Computed values

crystal	case	method	remark	result
InGaZnO4 (amorphous, low density, 5.24 g/cm³)	O atom (bonded to 1 Ga and 3 Zn; 3.37 Å from the defect) at interstitial H (charge -1; as a hydroxyl; nearest metals Zn at 2.7 Å, In at 2.8 Å, Ga at 2.8 Å, In at 3.0 Å and Zn at 3.1 Å)	LAK on r2SCAN geometries	such values missed their lab check; a learned potential made the glass; metals trap two of the electrons, and in HSE06 such forms are almost never as stable as charge +1; includes a lasting rearrangement of the glass	C_Q (e²qQ/h) of ¹⁷O -2.43 MHz
amorphous ternary oxide containing gallium and zinc in a mole ratio of 1 to 1	O atom (bonded to 3 Ga; 3.08 Å from the defect) at an O vacancy holding two H (charge 0; as two H on metals; the missing O was bonded to 2 Ga and 1 Zn; nearest metals Ga at 1.8 Å, Zn at 1.9 Å, Ga at 2.2 Å, Zn at 3.2 Å and Ga at 3.2 Å)	LAK on r2SCAN geometries	such values missed their lab check; a learned potential made the glass	C_Q (e²qQ/h) of ¹⁷O 5.27 MHz
amorphous In-Zn oxide (In:Zn = 1:1)	O atom (bonded to 3 In and 1 Zn; 3.63 Å from the defect) at interstitial H (charge +1; as a hydroxyl; nearest metals In at 2.5 Å, In at 2.6 Å, In at 2.9 Å, In at 3.2 Å and Zn at 3.2 Å)	LAK on r2SCAN geometries	such values missed their lab check; a learned potential made the glass; includes a lasting rearrangement of the glass	C_Q (e²qQ/h) of ¹⁷O -2.62 MHz
amorphous ternary oxide containing indium and zinc in a mole ratio of 1 to 2	O atom (bonded to 1 In and 3 Zn; 3.58 Å from the defect) at interstitial H (charge +1; as a hydroxyl; nearest metals Zn at 2.5 Å, Zn at 2.6 Å, In at 2.6 Å, In at 2.6 Å and Zn at 2.8 Å)	LAK on r2SCAN geometries	such values missed their lab check; a learned potential made the glass	C_Q (e²qQ/h) of ¹⁷O 1.84 MHz
a-InGaZnO (In:Ga:Zn = 1:1:2)	O atom (bonded to 2 Ga and 1 Zn; 2.78 Å from the defect) at interstitial H (charge +1; as a hydroxyl; nearest metals Ga at 2.4 Å, Zn at 2.5 Å, Ga at 3.2 Å, In at 3.3 Å and In at 3.6 Å)	HSE06 on r2SCAN geometries	such values missed their lab check; a learned potential made the glass	C_Q (e²qQ/h) of ¹⁷O -4.78 MHz
amorphous In-Ga-Zn oxide (In:Ga:Zn = 3:1:1)	O atom (neighbours In at 2.15 Å (which has 5 O), In at 2.25 Å (6 O), In at 2.27 Å (6 O), In at 2.52 Å (6 O); 2.76 Å from the defect) at interstitial H (charge -1; as H on metal; nearest metals Zn at 1.7 Å, In at 1.9 Å, In at 3.0 Å, In at 3.3 Å and Ga at 3.4 Å)	LAK on r2SCAN geometries	such values missed their lab check; a learned potential made the glass; usually not the lowest form at this charge	C_Q (e²qQ/h) of ¹⁷O 3.00 MHz; asymmetry ηQ of the quadrupole coupling tensor 0.32
amorphous ternary oxide containing indium and zinc in a mole ratio of 1 to 3	O atom (bonded to 1 In and 3 Zn; 3.12 Å from the defect) at an O vacancy holding one H (charge +1; as H on metal; the missing O was bonded to 1 In and 3 Zn; nearest metals Zn at 1.9 Å, Zn at 1.9 Å, Zn at 2.5 Å, In at 2.7 Å and In at 3.3 Å)	LAK on r2SCAN geometries	such values missed their lab check; a learned potential made the glass; the structure isn't a minimum in HSE06	C_Q (e²qQ/h) of ¹⁷O 1.74 MHz
amorphous ternary oxide containing gallium and zinc in a mole ratio of 5 to 1	O atom (bonded to 3 Ga at 1.85 to 1.90 Å), quenched structure 2, no defects	r2SCAN meta-GGA	such values missed their lab check; a learned potential made the glass	C_Q (e²qQ/h) of ¹⁷O 3.93 MHz; asymmetry ηQ of the quadrupole coupling tensor 0.56
a-InGaZnO (In:Ga:Zn = 4:1:1)	O atom (bonded to 4 In; to 2 In and 1 Ga without the defect; 1.91 Å from the defect) at an O vacancy holding one H (charge -1; as H on metal; the missing O was bonded to 2 In and 1 Ga; nearest metals In at 1.7 Å, In at 1.8 Å, In at 2.1 Å, In at 3.0 Å and In at 3.6 Å)	r2SCAN meta-GGA	such values missed their lab check; a learned potential made the glass; it may ionize in a larger cell; metals trap two of the electrons, and in HSE06 such forms are almost never as stable as charge +1; the sign means little, as η is near 1	C_Q (e²qQ/h) of ¹⁷O 3.02 MHz; asymmetry ηQ of the quadrupole coupling tensor 0.96
amorphous Ga-Zn oxide (Ga:Zn = 1:5)	O atom (bonded to 1 Ga and 2 Zn; 2.94 Å from the defect) at an O vacancy holding one H (charge -1; as H on metal; the missing O was bonded to 4 Zn; nearest metals Zn at 1.8 Å, Zn at 1.8 Å, Zn at 2.2 Å, Zn at 2.7 Å and Zn at 3.3 Å)	HSE06 on r2SCAN geometries	such values missed their lab check; a learned potential made the glass; metals trap two of the electrons, and in HSE06 such forms are almost never as stable as charge +1	C_Q (e²qQ/h) of ¹⁷O 5.21 MHz
a-InGaZnO (In:Ga:Zn = 2:1:1)	O atom (of a hydroxyl; neighbours Zn at 2.05 Å (which has 4 O), In at 2.23 Å (6 O), In at 2.25 Å (6 O); H at 0.979 Å; 0.98 Å from the defect) at interstitial H (charge -1; as a hydroxyl; nearest metals In at 2.6 Å, Zn at 2.6 Å, In at 2.6 Å, In at 2.6 Å and Zn at 2.7 Å)	LAK on r2SCAN geometries	such values missed their lab check; a learned potential made the glass; it may ionize in a larger cell; metals trap two of the electrons, and in HSE06 such forms are almost never as stable as charge +1	C_Q (e²qQ/h) of ¹⁷O -6.08 MHz; asymmetry ηQ of the quadrupole coupling tensor 0.29
a-InGaZnO (In:Ga:Zn = 1:3:2)	O atom (bonded to 1 In and 2 Ga; 3.39 Å from the defect) at an O vacancy holding one H (charge +1; as H on metal; the missing O was bonded to 3 Ga; nearest metals Ga at 1.7 Å, Ga at 1.9 Å, Ga at 2.0 Å, Zn at 3.5 Å and Zn at 3.5 Å)	LAK on r2SCAN geometries	such values missed their lab check; a learned potential made the glass; the sign means little, as η is near 1	C_Q (e²qQ/h) of ¹⁷O 3.47 MHz